First-principles data

bare W(110), surface W atom (bonded to 10 W, and to Si and Cl of the adsorbate; 0.1 Å above the adsorbate-free surface's top heavy atom; one of 2 alike) beside reacted SiH2Cl2 (split into SiH2 (on W) and 2 × Cl (on W)), coverage 0.88 per nm² by RPBE ΔSCF on r²SCAN+rVV10 geometries (remark: its lab check passed, but had no case like this; other products may be lower) => Fermi-referenced W 4f7/2 XPS binding energy calibrated to a single measured peak 31.30 eV, ΔBE(W 4f7/2) vs. the substrate peak -0.09 eV